Simulation summary

When FrEuI3 in Cmcm is calculated with r2SCAN+rVV10, the electron band mass is 0.61 m0.

When Li3PtIn3O8 in R-3m is calculated with r²SCAN, the electron band mass is 0.53 m0.

When triclinic TlGeBrF6 in P1 is calculated with r²SCAN, the electron band mass is 0.51 m0.

When orthorhombic RbF·2H2O in Pmc21 is calculated with r2SCAN+rVV10, the electron band mass is 0.54 m0.

When K5Ti3F14 in P4/mnc is calculated with r2SCAN+U, the electron band mass is 47.00 m0.

We ran r2SCAN+rVV10 on cubic Au2Se (gold selenide) in Pn-3m and found that its electron band mass is 0.34 m0.

When orthorhombic CrFeO2Br2 in Pmm2 is calculated with r2SCAN+U+rVV10, the electron band mass is 2.30 m0.

When orthorhombic Rb2ZrS3 (rubidium zirconium sulfide) in Cmcm is calculated with r2SCAN+rVV10, the electron band mass is 0.82 m0.

We ran r2SCAN+rVV10 on orthorhombic PbEr2Se4 (lead erbium selenide) in Pnma and found that its electron band mass is 1.30 m0.

When Bi2Sn2O7 in Cc is calculated with r²SCAN, the electron band mass is 0.44 m0.

We ran r²SCAN on orthorhombic HgCuSBr in Pbam and found that its electron band mass is 0.26 m0.

We ran r2SCAN+rVV10 on tetragonal ordered GdOBr0.5Cl0.5 in P4mm and found that its electron band mass is 3.30 m0.

We ran r²SCAN on orthorhombic BaCoN (barium cobalt nitride) in Pnma and found that its electron band mass is 0.37 m0.

We ran r2SCAN+U on LiTl2CoF6 in Immm and found that its electron band mass is 29.00 m0.

We ran r2SCAN+rVV10 on tetragonal NpCs2Se2Br2 in I4/mmm and found that its electron band mass is 9.60 m0.

When tetragonal TiTa2O6 (titanium tantalum oxide) in P42/mnm is calculated with r2SCAN+U, the electron band mass is 2.50 m0.

When monoclinic BaSr2MgBr8 (barium strontium magnesium bromide) in P2/m is calculated with r2SCAN+rVV10, the electron band mass is 0.45 m0.

When orthorhombic AgB3O5 in Pna21 is calculated with r²SCAN, the electron band mass is 0.72 m0.

When Ba5Ho8Zn4O21 in I4/m is calculated with r²SCAN, the electron band mass is 2.20 m0.

When triclinic C10H12Cl4CoN2 in P-1 is calculated with r2SCAN+rVV10, the electron band mass is 14.00 m0.

We ran r2SCAN+rVV10 on C7H12Cl3NO4S in P-1 and found that its electron band mass is 3.50 m0.

We ran r²SCAN on cubic perovskite calcium titanate and found that its electron band mass is 0.67 m0.

We ran r²SCAN on triclinic Cu3P4O14 in P-1 and found that its electron band mass is 22.00 m0.

We ran r²SCAN on rhombohedral Na4RhPu3S8 (sodium rhodium plutonium sulfide) in R-3m and found that its electron band mass is 0.60 m0.